Computed values

the reaction Ir(C2H4)2(Cp)* → Ir(C2H4)2* + (Cp)* on Ir(111) precovered with 1.9 (Cp) per nm², 1.61 nm² cell by harmonic transition-state theory on r²SCAN+rVV10//rev-vdW-DF2 (remark: the same calculation in rev-vdW-DF2 missed its lab check on clean surfaces' barriers; the layer has a lower arrangement that the search missed; the path may rise further; any barrier to entering the layer is left out; only an estimate, as no saddle converged; may be too fast, as any rise to the separated fragments isn't counted) → decadic logarithm of the reactive sticking coefficient at 300 °C in the absence of blocking by the layer -3.3
MoF6(a) → MoF5(a) + F(a) on the Mo(321) surface with a preadsorbed fluorine density of 10.8 atoms/nm², in-plane cell area 1.11 nm² by harmonic transition-state theory on rev-vdW-DF2 (remark: this method missed its lab check on clean surfaces' barriers; any barrier to entering the layer is left out; may be too fast, as any rise to the separated fragments isn't counted) → decadic logarithm of the reactive sticking coefficient at 300 °C in the absence of blocking by the layer 0.0
formation of RhCl(PF3)* and PF3* from RhCl(PF3)2* on rhodium (211) precovered with CH3 at an areal density of 7.9 × 10¹⁴ cm⁻², in-plane cell area 1.78 nm² by harmonic transition-state theory on optB88-vdW//rev-vdW-DF2 (remark: the same calculation in rev-vdW-DF2 missed its lab check on clean surfaces' barriers; the layer rearranges into a higher form than its reference, and a lower one may exist; the search may have missed a lower arrangement of the layer; only an estimate, as no saddle converged; may be too fast, as any rise to the separated fragments isn't counted) → decadic logarithm of the reactive sticking coefficient at 300 °C in the absence of blocking by the layer -1.3
reaction Ru(Me-amd)2(CO)2* → Ru(CH3NC(CH3)NCH2)(Me-amd)(CO)2* + H* on Ru(0001) precovered with 23.9 B per nm², 1.59 nm² cell, Me-amd: N,N'-dimethylacetamidinate by harmonic transition-state theory on rev-vdW-DF2 (remark: this method missed its lab check on clean surfaces' barriers; the saddle has no imaginary mode on a rigid slab; the surface itself rearranges; the search may have missed a lower arrangement of the layer; may be too fast, as any rise to the separated fragments isn't counted) → log10 of the reactive sticking coefficient at 300 °C 0.0
dissociation of adsorbed SiCl4 into SiCl3* and Cl* on Si-terminated Mo3Si(110) bearing 3.0 CO per nm², in-plane cell area 1.35 nm² by harmonic transition-state theory on r²SCAN+rVV10//rev-vdW-DF2 (remark: the same calculation in rev-vdW-DF2 missed its lab check on clean surfaces' barriers; any barrier to entering the layer is left out; DFT didn't follow the whole path; may be too fast, as any rise to the separated fragments isn't counted) → decadic logarithm of the reactive sticking coefficient at 300 °C in the absence of blocking by the layer -3.4